compound, symmetry, system, method, out-of-plane strain normal to (0001) [%]
CHfSiTa, #160, biaxially strained by -1.2% in the (0001) plane, GGA-PBE, 1.423